Simulation summary

MnPt2Al4 [R-3m, no. 166] by SOGGA => density of states within about 0.2 eV of the Fermi energy 0.672 states/eV per atom, DOS spin polarization near EF -76.03 %, largest local magnetic moment (spin contribution) 2.097 Bohr magnetons
trigonal barium disilicide [P-3m1, no. 164] by rSCAN => density of states within about 0.2 eV of the Fermi energy 0.286 states/eV per atom, Fermi-surface average of vF 5.816 10⁵ m/s
Pd2CuSn4 [R-3m, no. 166] by r2SCAN+SOC => density of states within about 0.2 eV of the Fermi energy 0.350 states/eV per atom
WTeO6, sheet by DFT-PBEsol => density of states within about 0.2 eV of the Fermi energy 0.610 states/eV per atom
Mn2Co2Pd2GaAl [P-4m2] by HSE03 => density of states within about 0.2 eV of the Fermi energy 0.337 states/eV per atom, DOS spin polarization near EF -21.47 %, largest local magnetic moment (spin contribution) 4.149 Bohr magnetons
InPS2 [R-3m, no. 166] by DFT-r2SCAN => density of states within about 0.2 eV of the Fermi energy 0.232 states/eV per atom, Fermi-surface average of vF 6.748 10⁵ m/s
TaMoPt4 [Pmmm, no. 47] by v2-sregTM => density of states within about 0.2 eV of the Fermi energy 0.579 states/eV per atom
MgMn2NP [Cmcm, no. 63] by DFT-r2SCAN => density of states within about 0.2 eV of the Fermi energy 0.763 states/eV per atom
Mn5Ni [Amm2, no. 38] by v2-sregTM => density of states within about 0.2 eV of the Fermi energy 1.310 states/eV per atom
Ba2Ag6In [P-3m1] by DFT-r2SCAN => density of states within about 0.2 eV of the Fermi energy 0.430 states/eV per atom
Cu2AuGaSe4 [I-42m, no. 121], biaxially strained by -2% in the (100) plane by DFT-PBEsol (remark: doubtful: the average over energy may be far from the value at the Fermi level itself, and can even change the other way) => density of states within about 0.2 eV of the Fermi energy 0.570 states/eV per atom
Au6Cu2Zn [Fmmm, no. 69] by DFT-PBEsol => density of states within about 0.2 eV of the Fermi energy 0.312 states/eV per atom